DFT results

| crystal | case | method | remark | DOS at the Fermi level in cation layer 1 [per eV per cation] | DOS at the Fermi level in cation layer 2 [per eV per cation] | DOS at the Fermi level in cation layer 3 [per eV per cation] | DOS at the Fermi level in cation layer 4 [per eV per cation] | DOS at the Fermi level in cation layer 5 [per eV per cation] | DOS at the Fermi level in cation layer 6 [per eV per cation] |
|---|---|---|---|---|---|---|---|---|---|
| polar o-phase (Pca21) Hf0.5Zr0.5O2 (111) layer between two grounded Ir (111) contacts | 6 cation planes thick, ordered alloy, fcc Ir strained to fit the film, abrupt single-domain model, polarization counted from cubic fluorite, polarized from bottom to top, with one O vacancy just above cation plane 4 from the bottom (by its place in the cubic fluorite), on a site that is fourfold in the bulk, one per 45 Å², neutral cell, planes counted from the interface that the polarization points away from | r²SCAN+rVV10 | not checked against measurements | 0.057 | 0.0044 | 0.036 | 0.41 | 0.15 | 0.084 |
| a shorted capacitor of tetragonal (P4mm) PbZr0.5Ti0.5O3 (001) between Cr(001) electrodes | 17 cation planes thick, ending in (Zr,Ti)O2, ordered alloy, bcc Cr strained to fit the film, abrupt single-domain model, planes counted from the interface that the polarization points away from | r²SCAN+rVV10 | not checked against measurements | 0.14 | 0.0043 | 0.0053 | 0.00013 | 0.00021 | 5.3e-06 |